ZrPdSn (P63/mmc)
functional: r2SCAN+SOC
DOS within ~0.4 eV of E_F: 0.615 states/eV per atom

α-ZrNCl, free-standing 2D crystal, 2 monolayers
functional: rVV10
reciprocal of the direction-averaged inverse hole effective mass: 0.484 m0

Nb2WCrC2 (P4mm), (110) facet, 4.4 Å thin film
functional: DFT (r2SCAN)
specific surface energy: 2.39 J/m2

Mg4Sn3 (Immm), (110) surface, 7.9 Å film
functional: r2SCAN+D3(BJ)
remark: doubtful
DOS within ~0.2 eV of E_F: 0.460 states/eV per atom

La2CoPtGe4 (Amm2), (010) facet, 10.7 Å thin film
functional: DFT (r2SCAN)
E_vac − E_F: 3.74 eV

BaGaSbF (P4/nmm), (101) surface, 8.3 Å film
functional: DFT (r2SCAN)
conduction band minimum below the vacuum level: 3.42 eV

Mg2ZnS2Se (Cmc21), (100) surface, 17.9 Å film
functional: TM
conduction band minimum below the vacuum level: 3.02 eV

CoNi3Cu2 (P4mm), (110) facet, 5.2 Å thin film
functional: DFT (LDA)
remark: doubtful
DOS within ~0.2 eV of E_F: 1.551 states/eV per atom
spin polarisation near the Fermi level: -73.24 %

Y3ZrIr8 (Cm), point defect Hf_Y (next to 12 Ir, 1 Y and 3 Zr), substituted fraction x = 1/9
functional: hybrid DFT (HSE06)
DOS within ~0.4 eV of E_F: 0.530 states/eV per atom

Ga8TeSe4S3 (P3m1), neutral Se vacancy (site 2 of 4), 48-atom cell, from the pure elements
functional: HSE06+D3(BJ)
remark: doubtful: it includes the strain energy of another functional's geometry
ΔE_f: 3.39 eV

HgZn5Se6 (P1), point defect Al_Zn (site 1 of 5), substituted fraction x = 1/20
functional: AK13
theoretical widest gap in the density of states around E_F: 1.738 eV
theoretical energy separation between the highest filled and lowest empty states: 0.000 eV

Zr6Sn2O (P4/mnc), neutral point defect Sn_Zr (14-fold site), supercell of 36 atoms
functional: BEEF-vdW
DOS within ~0.4 eV of E_F: 0.750 states/eV per atom

FePdNi6 (P-6m2), neutral point defect v_Ni (site 1 of 2), 24-atom simulation cell, with respect to the elemental phases
functional: hybrid DFT (HSE06)
remark: doubtful: it includes the strain energy of another functional's geometry
ΔE_f: -0.01 eV

TiTa6Nb2 (P-3m1), (0001) surface, 17.0 Å film
functional: rev-vdW-DF2
remark: doubtful: it includes the strain energy of another functional's geometry
specific surface energy: 2.82 J/m2

KCrO2 (C2/m), Sn substituting for Cr, 1 in 8
functional: PBEsol+DMFT
long-time d-shell moment in the paramagnet (maximum over sites): 2.954 μ_B
highest instantaneous on-site magnetic moment of the d electrons: 3.085 μ_B

CoTe2 (C2/m), (110) facet, 10.0 Å thin film
functional: DFT (LDA)
E_vac − E_F: 4.97 eV

CdZn5SSe5 (Cm), neutral S-on-Se antisite (site 5 of 5), 36-atom cell, from the pure elements
functional: DFT (r2SCAN)
ΔE_f: -0.19 eV

ordered K1.5Na0.5PO3F (P-3m1), neutral point defect v_K (6-fold site), supercell of 28 atoms
functional: r2SCANh
theoretical energy separation between the highest filled and lowest empty states: 0.000 eV
largest on-site spin moment: 0.128 μ_B

BaMgZn2Al2 (P-3m1), In substituting for Zn, 1 in 8
functional: BEEF-vdW
DOS within ~0.4 eV of E_F: 0.476 states/eV per atom

LaAu3Al3 (Pmmn), (010) surface, 10.6 Å film
functional: HSE12
DOS within ~0.2 eV of E_F: 0.346 states/eV per atom

V5Ru2 (C2/m)
functional: PET-MAD-S 1.6 (machine-learned potential)
average volume per atom: 13.2 Å3/atom

In2Ga2N3As (R3m), (11-20) surface, 8.9 Å film
functional: r2SCAN+D3(BJ)-ATM
ionization potential (IP): 4.84 eV

MgLa3Ce3Sn (P-4m2)
functional: PBEsol+SOC
net spin moment: 0.25 Bohr magnetons per atom

PdAg2 (I4/mmm), (001) surface, 11.8 Å film
functional: WC
DOS within ~0.2 eV of E_F: 0.366 states/eV per atom